Calculated properties

| compound | system | theory | remark | result |
|---|---|---|---|---|
| amorphous Ga-Zn oxide (Ga:Zn = 2:1) | O atom (bonded to 4 Ga; 3.43 Å from the defect) at an O vacancy holding one H (charge +1; as H on metal; the missing O was bonded to 3 Ga; nearest metals Ga at 1.8 Å, Ga at 2.0 Å, Ga at 2.3 Å, Zn at 3.2 Å and Ga at 3.3 Å) | HSE06 on r²SCAN geometries | such values missed their lab check; a learned potential made the glass | electric quadrupole coupling constant C_Q of the O-17 nucleus 2.89 MHz |
| low-density amorphous InGaZnO<sub>4</sub> (4.75 g/cm³) | O atom (bonded to 2 In and 1 Zn; 3.60 Å from the defect) at interstitial H (charge +1; as a hydroxyl; nearest metals In at 2.8 Å, In at 2.8 Å, Ga at 2.8 Å, In at 2.9 Å and Ga at 2.9 Å) | LAK on r²SCAN geometries | such values missed their lab check; a learned potential made the glass | electric quadrupole coupling constant C_Q of the O-17 nucleus 4.68 MHz |
| a-In–Ga–Zn–O with cation ratio In:Ga:Zn = 3:1:2 | O atom (bonded to 2 In and 1 Zn; 3.08 Å from the defect) at interstitial H (charge -1; as H on metal; nearest metals In at 1.7 Å, Ga at 1.9 Å, Zn at 2.9 Å, Ga at 3.0 Å and Ga at 3.2 Å) | LAK on r²SCAN geometries | such values missed their lab check; a learned potential made the glass; usually not the lowest form at this charge | electric quadrupole coupling constant C_Q of the O-17 nucleus 3.95 MHz |
| a-In–Ga–Zn–O with cation ratio In:Ga:Zn = 4:2:3 | O atom (bonded to 2 In and 2 Zn at 1.95 to 2.18 Å), melt-quench model no. 3, without defects | r²SCAN with semicore states | such values missed their lab check; a learned potential made the glass; the sign means little, as η is near 1 | electric quadrupole coupling constant C_Q of the O-17 nucleus -2.53 MHz |
| a-In–Ga–Zn–O with cation ratio In:Ga:Zn = 10:1:1 | O atom (bonded to 4 In; 3.00 Å from the defect) at an O vacancy holding one H (charge +1; as H on metal; the missing O was bonded to 3 In; nearest metals In at 2.0 Å, In at 2.3 Å, In at 2.4 Å, In at 3.1 Å and In at 3.6 Å) | DFT (r2SCAN) | such values missed their lab check; a learned potential made the glass | electric quadrupole coupling constant C_Q of the O-17 nucleus 3.53 MHz; electric-field-gradient (EFG) asymmetry η 0.60 |
| a-In–Ga–Zn–O with cation ratio In:Ga:Zn = 2:1:3 | O atom (bonded to 1 In and 2 Ga; 3.65 Å from the defect) at an O vacancy holding two H (charge +2; as one H on metal and a hydroxyl; the missing O was bonded to 1 In and 2 Zn; nearest metals Zn at 1.9 Å, In at 2.2 Å, Zn at 2.4 Å, In at 3.1 Å and Zn at 3.6 Å) | DFT (r2SCAN) | such values missed their lab check; a learned potential made the glass | electric quadrupole coupling constant C_Q of the O-17 nucleus 5.13 MHz; electric-field-gradient (EFG) asymmetry η 0.53 |
| a-In–Ga–Zn–O with cation ratio In:Ga:Zn = 1:1:2 | O atom (bonded to 1 In, 1 Ga and 2 Zn; 3.51 Å from the defect) at interstitial H (charge +1; as a hydroxyl; nearest metals Zn at 2.4 Å, Zn at 2.6 Å, Zn at 2.9 Å, In at 2.9 Å and In at 3.4 Å) | LAK on r²SCAN geometries | such values missed their lab check; a learned potential made the glass | electric quadrupole coupling constant C_Q of the O-17 nucleus 2.54 MHz |
| amorphous Ga-Zn oxide (Ga:Zn = 1:5) | O atom (bonded to 4 Zn at 1.82 to 2.18 Å), defect-free, quenched sample 2 | r²SCAN with semicore states | such values missed their lab check; a learned potential made the glass | electric quadrupole coupling constant C_Q of the O-17 nucleus 3.51 MHz |
| amorphous In-Ga-Zn oxide (In:Ga:Zn = 2:2:1) | O atom (bonded to 1 In, 1 Ga and 2 Zn at 1.87 to 2.25 Å), defect-free, quenched sample 6 | DFT (r2SCAN) | such values missed their lab check; a learned potential made the glass | electric quadrupole coupling constant C_Q of the O-17 nucleus -2.68 MHz; electric-field-gradient (EFG) asymmetry η 0.74 |
| a-In–Ga–Zn–O with cation ratio In:Ga:Zn = 1:3:6 | O atom (bonded to 1 In, 1 Ga and 2 Zn; 3.58 Å from the defect) at interstitial H (charge -1; as a hydroxyl; nearest metals Zn at 2.3 Å, Zn at 2.4 Å, Ga at 2.4 Å, Zn at 2.7 Å and Zn at 2.9 Å) | LAK on r²SCAN geometries | such values missed their lab check; a learned potential made the glass; metals trap two of the electrons, and in HSE06 such forms are almost never as stable as charge +1 | electric quadrupole coupling constant C_Q of the O-17 nucleus -1.02 MHz |
| a-In–Ga–Zn–O with cation ratio In:Ga:Zn = 5:1:3 | O atom (bonded to 2 In and 1 Zn; 2.33 Å from the defect) at an O vacancy (charge 0; the missing O was bonded to 2 In, 1 Ga and 1 Zn; nearest metals In at 1.6 Å, In at 2.0 Å, Zn at 2.5 Å, Ga at 2.8 Å and Zn at 3.6 Å) | HSE06 on r²SCAN geometries | such values missed their lab check; a learned potential made the glass; the sign means little, as η is near 1 | electric quadrupole coupling constant C_Q of the O-17 nucleus 3.36 MHz |
| amorphous In-Zn oxide (In:Zn = 1:1) | O atom (bonded to 3 In and 1 Zn at 1.93 to 2.30 Å), defect-free, quenched sample 1 | HSE06 on r²SCAN geometries | such values missed their lab check; a learned potential made the glass | electric quadrupole coupling constant C_Q of the O-17 nucleus -2.50 MHz |